{"compound": "Rb3LuO6", "space_group": "P6_3/m", "method": "r2SCAN meta-GGA", "average volume per atom [Å³ per atom]": 20.6}
{"compound": "CsCoO2", "space_group": "Fdd2", "method": "r2SCAN+U", "average volume per atom [Å³ per atom]": 17.9}